First-principles data

r2SCAN ΔSCF on r2SCAN+rVV10 geometries run on pristine β-Si3N4(0001), Cl atom (bonded to Si, and to Si of the surface; Cl-Si 2.34 Å, Cl-surface Si 2.24 Å) of intact adsorbed SiHCl3, 0.67 nm⁻² coverage (remark: not checked against measurements; the surface is metastable, as it has a lower form; at best metastable, as a reacted form is lower) finished: core-level Cl 2p3/2 binding-energy shift (relative to Cl bonded to Si in gaseous SiHCl3) = -0.61 eV, initial-state part of the Cl 2p3/2 shift (relative to Cl bonded to Si in gaseous SiHCl3) = 1.22 eV, final-state (screening) part of the Cl 2p3/2 shift (relative to Cl bonded to Si in gaseous SiHCl3) = -1.83 eV
optB86b-vdW on r2SCAN geometries run on titanium disilicide (TiSi2) [No. 63], magnesium interstitial defect (Mg_i) (remark: not checked against measurements; it pushes an atom of Si off its site) finished: solution energy (against bulk Mg) = 4.77 eV
RPBE//r2SCAN+rVV10 run on a-SiO2 with 4.1 F/nm², etch step (*O)2SiF2 + Cl2(g) → (*O)SiClF2 + *OCl (Cl2 breaking the Si-O back bond), starting geometry around one Si atom: Si-F bonds of 1.56 and 1.58 Å, Si-O bonds of 1.60 and 1.61 Å, in a cell of 1.45 nm² (remark: not checked against measurements; one patch of a glass that a learned potential made; one site of one small amorphous model; the surface is metastable, as it has a lower form) finished: adsorption energy before reaction (negative if bound) = 0.38 eV, reaction energy (from the separated reactants to the product) = 1.34 eV, reaction energy (from the separated reactants to the product, at the best site found) = 1.96 eV
r2SCAN+rVV10 with PBEsol's Born charges and ε∞ run on anatase TiO2 with 1 In for Ti and 1 Cl for O in 16 formula units, lowest arrangement found, stress-free, space group Pm, the ideal anatase cell's axes a ≤ b, single domain at 0 K and fixed strain (remark: this method missed its lab check; the cell is polar, so this may be a frozen ferroelectric's response) finished: permittivity between fields of ±1 MV/cm (along b) = 81.9, polarization induced by 1 MV/cm (along b) = 7.16 μC/cm², energy density stored at 1 MV/cm (along b) = 3.38 J/cm³
DFT (r2SCAN) run on In-Ga-Zn oxide (amorphous, 2:1:3 metal atomic ratio), O atom (bonded to 1 In, 1 Ga and 2 Zn; 2.88 Å from the defect) at an O vacancy (charge +2; the missing O was bonded to 2 In and 2 Zn; nearest metals In at 2.3 Å, In at 2.6 Å, Zn at 2.7 Å, Zn at 3.0 Å and Zn at 3.1 Å) (remark: such values missed their lab check; a learned potential made the glass) finished: quadrupole coupling C_Q of ¹⁷O = -2.64 MHz, field-gradient asymmetry η = 0.68
r2SCAN on HSE06 geometries run on 3C-silicon carbide, cobalt on the silicon site (Co_Si), 3C polytype, charge -2, spin 3/2, about Td symmetry, nucleus: Si with 4 C at 1.82 to 1.90 Å, 3.07 Å from the atom with the most spin, mean of 12 alike finished: net spin on the atom (in its Voronoi cell) = 0.017 electrons
harmonic transition-state theory on optB88-vdW//rev-vdW-DF2 run on Si(CH3)(CHCH2)* dissociating to SiCHCH2* + CH3* on Al/Cu-terminated θ-CuAl2 (101) (remark: the same calculation in rev-vdW-DF2 missed its lab check on barriers) finished: log10 of the backward rate constant in s⁻¹ (300 °C, per site at unit coverages) = 3.5
DD-PBE0 on HSE06 geometries run on rutile germanium dioxide, iron on the germanium site (Fe_Ge), charge 0, spin 1, about D2h symmetry, nucleus: Fe with 6 O at 1.87 to 1.88 Å, part of the defect and with the most spin (remark: transition-metal guests' couplings missed their lab check; the orbital term is left out, and may be large) finished: isotropic ⁵⁷Fe hyperfine coupling a = -15.9 MHz, axial ⁵⁷Fe hyperfine coupling b (A∥ = a + 2b) = 11.8 MHz